Calculated properties

Q: What does r2SCAN+rVV10 give for Fe incorporated on the Ni sublattice (next to 8 Ni and 5 Si) in IrNi3Si2 (Pmc21, no. 26) (1 in 12) (remark: doubtful: it includes the strain energy of another functional's geometry)?
A: The substitution energy is 0.53 eV.

Q: What does r²SCAN give for B incorporated on the C sublattice in Zr3AlC2 MAX phase (1 in 16)?
A: The substitution energy is 1.36 eV.

Q: What does r²SCAN give for Ti incorporated on the Sc sublattice in B1 scandium monoselenide (1 in 16) (remark: doubtful: it includes the strain energy of another functional's geometry)?
A: The substitution energy is 1.65 eV.

Q: What does r²SCAN give for Ta incorporated on the Y sublattice (next to 12 Cu, 1 Ga and 3 Y) in Y3Cu8Ga (Cm, no. 8) (1 in 9)?
A: The substitution energy is 1.90 eV.

Task: estimate the PET-OMat-S+D3(BJ) (machine-learned potential) result for Hg incorporated on the Cd sublattice in K2BaCd2Te4 (P-1, no. 2) (1 in 6).
Answer: substitution energy 0.50 eV

Task: estimate the r2SCAN+rVV10 result for Zn incorporated on the Cu sublattice (6-fold site) in ScCu5 (P6/mmm, no. 191) (1 in 30).
Answer: substitution energy -0.20 eV

Task: estimate the GGA-PBEsol result for Cl incorporated on the Br sublattice (2-fold site) in TlPbBr3 (Cmcm, no. 63) (1 in 18).
Answer: substitution energy -0.17 eV

Task: estimate the HSE06 result for Pt incorporated on the Ru sublattice in Sc4RuAg (P4/mmm, no. 123) (1 in 4).
Answer: substitution energy -0.69 eV

Q: What does GGA-PBEsol give for Ru incorporated on the Fe sublattice (site 2 of 2) in LiFeO3 (P1, no. 1) (1 in 6) (remark: not the ground state; doubtful)?
A: The substitution energy is 0.18 eV.

Task: estimate the MACE-MPA-0 (machine-learned potential) result for P incorporated on the C sublattice (next to 6 Zr) in HfZr3C4 (R-3m, no. 166) (1 in 16).
Answer: substitution energy 0.21 eV

Task: estimate the MACE-MPA-0 (machine-learned potential) result for Se substituting for S (site 6 of 8) in CdZn7S8 (Pm) (1 in 16).
Answer: substitution energy 0.26 eV

Q: What does r2SCAN+D3(BJ) give for Se incorporated on the S sublattice (site 1 of 3) in wurtzite-stannite Cu2CdSiS4 (1 in 16)?
A: The substitution energy is 0.53 eV.

Q: What does HSE06 give for Br incorporated on the O sublattice in delafossite silver aluminium oxide (R-3m, no. 166) (1 in 14)?
A: The substitution energy is 5.17 eV.

Q: What does MACE-MPA-0 (machine-learned potential) give for Mg substituting for Sn (next to 4 Au and 2 Sb) in AuSn3Sb2 (I4/mmm) (1 in 15)?
A: The substitution energy is -0.23 eV.

Task: estimate the HSE06 result for Al incorporated on the Ta sublattice in TaPd (P4/nmm, no. 129) (1 in 16).
Answer: substitution energy -0.73 eV

Q: What does HSE06 give for Zr incorporated on the Ta sublattice (site 2 of 2) in K2BaTa3O9 (P-3m1, no. 164) (1 in 6) (remark: doubtful: it includes the strain energy of another functional's geometry)?
A: The substitution energy is -2.17 eV.